DFT results

Task: estimate the DFT (PBEsol) result for CdHg3Te4 (I-42m) (at 2 GPa).
Answer: computed band gap 0.00 eV

Q: What does OFR2 give for NiAuIn (Imma) (+1% uniaxial strain along [010])?
A: The volume is 18.1 Å^3/atom.

Task: estimate the DFT (r2SCAN) result for B4P2AsSb (P-4m2).
Answer: ρ_calc 4.601 g cm⁻³, mean distance to the closest neighbouring atom 2.036 Å, a 3.368 Å, c lattice constant 9.602 Å and average distance from the B site to its 4 nearest neighbors 2.071 Å

Q: What does DFT (PBEsol) give for AgAlSe2 (R-3m)?
A: The ΔE_f is -0.51 eV/atom.

Q: What does HSE06+D3(BJ) give for AuF2 (gold(II) fluoride) (Cmce) (+2% uniaxial strain along [001])?
A: The lowest optical-branch frequency at the BZ center (negative for an imaginary mode) is -396.1 cm⁻¹.

Task: estimate the hybrid DFT (HSE06) result for PbSn2ZnSe4 (Cm) (remark: doubtful).
Answer: CBM effective mass 0.27 mₑ

Q: What does HSE12s give for Pt6CdAg3 (Pm)?
A: The computed band gap is 0.00 eV.

Q: What does PET-MAD-S 1.6 (machine-learned potential) give for NbRuCu2 (P4/mmm)?
A: The volume is 13.6 Å^3/atom.

Task: estimate the B3LYP result for Bi4As2Se3 (P-3m1).
Answer: computed band gap 1.12 eV

Q: What does DFT (PBEsol) give for YScIn2N4 (C2/m) (-1.2% biaxial strain in the (001) plane) (remark: without LO-TO splitting)?
A: The maximum zone-center phonon frequency (no LO-TO splitting) is 586 cm⁻¹.

Q: What does optPBE-vdW give for YCuP (P-6m2)?
A: The basal-plane ρλ is 15.39 10⁻¹⁶ Ω m² and the c-axis resistivity scaling figure of merit (ρ_0λ) is 14.65 10⁻¹⁶ Ω m².

Q: What does DFT (r2SCAN) give for Cs2PbCl2At2 (I4/mmm) (at 3 GPa)?
A: The computed band gap is 2.47 eV.

Task: estimate the hybrid DFT (HSE06) result for Ba3Sb2 (tribarium diantimonide) (P-3m1).
Answer: computed band gap 0.71 eV

Task: estimate the DFT-LDA result for HgSnF6 (R-3).
Answer: volume 13.9 Å^3/atom

Task: estimate the hybrid DFT (HSE06) result for Rb2NaInF6 (I4/m) (+3.6% biaxial strain in the (110) plane, other dimensions held).
Answer: computed min. direct gap 7.496 eV

Q: What does DFT (PBEsol) give for Mg2CdZn3O6 (P3m1)?
A: The ΔE_f is -1.76 eV/atom.

Q: What does rev-vdW-DF2 give for Fe2CoPt6Ni3 (C2/m)?
A: The N(E) within ~0.4 eV of E_F is 1.133 states/eV per atom, the electron spin polarization in an energy window around E_F is -49.87 % and the maximum local spin moment is 3.069 μB.

Task: estimate the MACE-MPA-0 (machine-learned potential) result for Co2PtAl3 (P4/mmm) (remark: doubtful: it relaxed to a cell whose proportions differ from the given one's by over 8%).
Answer: volume 12.6 Å^3/atom

Task: estimate the PET-OMAD-S (machine-learned potential) result for SrMg2InZn (I4mm) (remark: without LO-TO splitting).
Answer: maximum zone-center phonon frequency (no LO-TO splitting) 229 cm⁻¹

Q: What does WC give for SrLa2ZrO6 (R-3)?
A: The computed min. direct gap is 4.134 eV.

Q: What does HSE12s give for MgNiO2 (P4/mmm)?
A: The volume is 9.1 Å^3/atom.

Q: What does DFT (r2SCAN) give for hexagonal diamond elemental silicon (P63/mmc) (+0.5% uniaxial strain along [0001])?
A: The a is 3.827 Å, the c lattice constant is 6.367 Å, the ρ_calc is 2.310 g cm⁻³, the mean distance to the closest neighbouring atom is 2.352 Å, the minimum distance from Si to its nearest neighbors is 2.352 Å and the largest Si–ligand distance in the first coordination shell is 2.377 Å.
As measured, unstrained Si (cubic, Fd-3m) has a density of 2.33 g/cm³ (298 K). As measured, unstrained Si (δ, hP4, P63/mmc) has a = 3.8, c = 6.28 Å (metastable, decompressed from β-Si).

Q: What does DFT (r2SCAN) give for Mg2CoSn (P63/mmc)?
A: The lowest optical-branch frequency at the BZ center (negative for an imaginary mode) is 83.60 cm⁻¹.

Task: estimate the DFT (r2SCAN) result for SrLaAgIn (F-43m).
Answer: volume 30.4 Å^3/atom

Q: What does GLLB-SC give for cubic dicalcium germanide?
A: The computed min. direct gap is 1.600 eV.

Q: What does DFT (PBEsol) give for TiAg5 (P4/mmm)?
A: The ΔE_f is 0.02 eV/atom.

Task: estimate the WC result for BaMgPd2Zn2 (P-3m1) (-0.5% biaxial strain in the (11-20) plane).
Answer: volume 20.8 Å^3/atom

Q: What does SevenNet-0 (machine-learned potential) give for AgSnGaF6 (P312) (-3% biaxial strain in the (11-20) plane, other dimensions held)?
A: The energy relative to the unstrained structure is 10.35 meV/atom and the average in-plane normal stress (+ tensile, − compressive) is -3.643 GPa.

Q: What does HSEsol give for SrAuSi (P-6m2)?
A: The elastic Debye temperature θ_D is 242.7 K.

Q: What does DFT (r2SCAN) give for Hf2ZrGa3 (Cmmm) (+2.25% biaxial strain in the (001) plane, other dimensions held)?
A: The N(E) within ~0.2 eV of E_F is 0.628 states/eV per atom, the energy relative to the unstrained structure is 14.65 meV/atom and the average in-plane normal stress (+ tensile, − compressive) is 5.451 GPa.

Task: estimate the hybrid DFT (HSE06) result for RuNiIr (I4mm) (on the lattice of RuNiCu).
Answer: N(E) within ~0.2 eV of E_F 0.776 states/eV per atom and average Fermi velocity 5.949 10⁵ m/s

Task: estimate the rVV10 result for Sn2SiS2Se4 (P3m1) (on the lattice of Sn2GeS2Se4).
Answer: lowest optical-branch frequency at the BZ center (negative for an imaginary mode) 20.79 cm⁻¹